First-principles data

Compound & System & Method & Remark & ΔE$_{des}$ of the etch product [eV] \\
\hline
(01$\bar{1}$2) face of α-AlF$_{3}$ after addition of one AlF$_{3}$ formula unit & reaction Al(CH3COO)2* + F* → AlF(CH3COO)2(g) at the added Al atom (originally bonded to 5 F), 1.92 nm² cell & r²SCAN+rVV10 & not checked against measurements & 4.44 \\